{"compound": "rhombohedral PbSeSnTe", "space_group": "R3m, No. 160", "system": "(0001)-plane biaxial strain: -1.2%", "method": "TPSS", "energy relative to the unstrained cell [meV/atom]": 1.903, "mean in-plane stress, positive in tension [GPa]": -0.791}
{"compound": "trigonal Mo4S5Se3", "space_group": "P3m1, No. 156", "system": "(0001)-plane biaxial strain: -1.2%", "method": "PET-OMat-S+D3(BJ) (machine-learned potential)", "energy relative to the unstrained cell [meV/atom]": 4.066, "mean in-plane stress, positive in tension [GPa]": -3.021}
{"compound": "RhPt", "space_group": "R-3m", "system": "+0.8% biaxial strain in the (0001) plane", "method": "PET-MAD-S 1.6 (machine-learned potential)", "energy relative to the unstrained cell [meV/atom]": 2.309, "mean in-plane stress, positive in tension [GPa]": 3.137}
{"compound": "tetragonal GeSi14Sn", "space_group": "P-42m, No. 111", "system": "(001)-plane biaxial strain: -1.6%", "method": "PET-OMat-S (machine-learned potential)", "energy relative to the unstrained cell [meV/atom]": 5.252, "mean in-plane stress, positive in tension [GPa]": -2.498}
{"compound": "wurtzite GaP", "system": "uniaxial strain ε = +2.4% along [11-20]", "method": "PET-OMAD-S (machine-learned potential)", "energy relative to the unstrained cell [meV/atom]": 4.002, "uniaxial stress, positive in tension [GPa]": 2.656}
{"compound": "hexagonal AsB", "space_group": "P6_3/mmc, No. 194", "system": "(0001)-plane biaxial strain: +0.5%", "method": "GFN1-xTB (tight binding)", "energy relative to the unstrained cell [meV/atom]": 1.465, "mean in-plane stress, positive in tension [GPa]": 2.710}
{"compound": "cubic Cd3O4Zn", "space_group": "P-43m, No. 215", "system": "(001)-plane biaxial strain: -0.5%", "method": "r2SCAN+rVV10", "energy relative to the unstrained cell [meV/atom]": 0.116, "mean in-plane stress, positive in tension [GPa]": -0.238}
{"compound": "rhombohedral Mg4O7Zn3", "space_group": "R3m, No. 160", "system": "(0001)-plane biaxial strain: +1%", "method": "PET-OMat-S+D3(BJ) (machine-learned potential)", "energy relative to the unstrained cell [meV/atom]": 2.019, "mean in-plane stress, positive in tension [GPa]": 3.368}
{"compound": "orthorhombic NbSi4TaTi2", "space_group": "Pmmm, No. 47", "system": "(010)-plane biaxial strain: -0.8%", "method": "PET-OMAD-S (machine-learned potential)", "energy relative to the unstrained cell [meV/atom]": 2.134, "mean in-plane stress, positive in tension [GPa]": -2.893}
{"compound": "theta-NTa", "system": "(0001)-plane biaxial strain: +1%", "method": "CHGNet 0.3.0 (machine-learned potential)", "energy relative to the unstrained cell [meV/atom]": 1.823, "mean in-plane stress, positive in tension [GPa]": 2.503}
{"compound": "tetragonal AsGaInP", "space_group": "P-4m2, No. 115", "system": "(001)-plane biaxial strain: +0.75%", "method": "PET-MAD-S 1.6 (machine-learned potential)", "energy relative to the unstrained cell [meV/atom]": 0.805, "mean in-plane stress, positive in tension [GPa]": 0.706}
{"compound": "monoclinic Co2CrCuO4", "space_group": "C2/m, No. 12", "system": "(001)-plane biaxial strain: +1%", "method": "PET-OMat-S (machine-learned potential)", "energy relative to the unstrained cell [meV/atom]": 1.798, "mean in-plane stress, positive in tension [GPa]": 2.863}
{"compound": "orthorhombic O4SiSn", "space_group": "Cmmm, No. 65", "system": "(001)-plane biaxial strain: +1%", "method": "CHGNet 0.3.0 (machine-learned potential)", "energy relative to the unstrained cell [meV/atom]": 2.203, "mean in-plane stress, positive in tension [GPa]": 3.396}
{"compound": "epsilon-FeSi", "space_group": "P2_13, No. 198", "system": "(111)-plane biaxial strain: -1%", "method": "TPSS", "energy relative to the unstrained cell [meV/atom]": 3.699, "mean in-plane stress, positive in tension [GPa]": -5.511}
{"compound": "trigonal CaCl6PbSn", "space_group": "P312, No. 149", "system": "(0001)-plane biaxial strain: +2.4%", "method": "PET-OMat-S (machine-learned potential)", "energy relative to the unstrained cell [meV/atom]": 3.582, "mean in-plane stress, positive in tension [GPa]": 0.767}
{"compound": "orthorhombic Mg2O3Zn", "space_group": "Immm, No. 71", "system": "(001)-plane biaxial strain: +4.5%", "method": "rigid-ion Morse (force field)", "energy relative to the unstrained cell [meV/atom]": 38.28, "mean in-plane stress, positive in tension [GPa]": 13.65}
{"compound": "monoclinic Ge5Si3", "space_group": "Cm, No. 8", "system": "(001)-plane biaxial strain: +0.5%", "method": "PET-OMat-S (machine-learned potential)", "energy relative to the unstrained cell [meV/atom]": 0.536, "mean in-plane stress, positive in tension [GPa]": 0.740}
{"compound": "tetragonal CoGa3", "space_group": "P4_2/mnm, No. 136", "system": "uniaxial strain ε = -0.5% along [001]", "method": "GGA-PBEsol", "energy relative to the unstrained cell [meV/atom]": 0.218, "uniaxial stress, positive in tension [GPa]": -0.608}
{"compound": "CdZn4S5", "space_group": "I-4m2", "system": "+2% biaxial strain in the (110) plane", "method": "PET-MAD-S 1.6 (machine-learned potential)", "energy relative to the unstrained cell [meV/atom]": 4.320, "mean in-plane stress, positive in tension [GPa]": 1.570}
{"compound": "HfSnO4", "space_group": "Cmmm", "system": "+2.4% biaxial strain in the (001) plane, other dimensions held", "method": "CHGNet 0.3.0+D3(BJ) (machine-learned potential)", "energy relative to the unstrained cell [meV/atom]": 15.66, "mean in-plane stress, positive in tension [GPa]": 7.947}
{"compound": "MgZn3O4", "space_group": "P-4m2", "system": "+3% uniaxial strain along [110]", "method": "MACE-MPA-0 (machine-learned potential)", "energy relative to the unstrained cell [meV/atom]": 2.319, "uniaxial stress, positive in tension [GPa]": 2.074}
{"compound": "orthorhombic AsK4Li2P", "space_group": "Amm2, No. 38", "system": "(001) biaxial strain, ε_∥ = +3%, ε_⊥ = 0", "method": "PET-OMAD-S+D3(BJ) (machine-learned potential)", "energy relative to the unstrained cell [meV/atom]": 6.887, "mean in-plane stress, positive in tension [GPa]": 1.271}
{"compound": "orthorhombic N8Nb5Ta3", "space_group": "Imm2, No. 44", "system": "uniaxial strain ε = -2.4% along [001]", "method": "PET-OMAD-S (machine-learned potential)", "energy relative to the unstrained cell [meV/atom]": 8.289, "uniaxial stress, positive in tension [GPa]": -10.66}
{"compound": "orthorhombic AsGaSc2Ta2", "space_group": "F222, No. 22", "system": "(010) biaxial strain, ε_∥ = +1.6%, ε_⊥ = 0", "method": "GGA-PBE", "energy relative to the unstrained cell [meV/atom]": 7.885, "mean in-plane stress, positive in tension [GPa]": 4.168}